Calculations on Al4P2AsSb (Pmm2) (+2% uniaxial strain along [010], other dimensions held) with PBEsol0 yield a theoretical electronic band gap of 1.80 eV.

Calculations on ZrCo6Ge3Si3 (P-6m2) (+0.8% uniaxial strain along [1-100]) with r2SCAN yield a N(E) within ~0.4 eV of EF of 0.564 states/eV per atom, an energy relative to the unstrained structure of 0.697 meV per atom and a uniaxial stress (tension positive) of 2.353 GPa.